formula  space group  method  remark  E_form [eV/atom]
Sr2AlGeBi  P21/m  PET-OMAD-S (machine-learned potential)  -  -0.57
Co3Ni3GeSi5  Pmm2  revTPSS  doubtful: it includes the strain energy of another functional's geometry  -0.49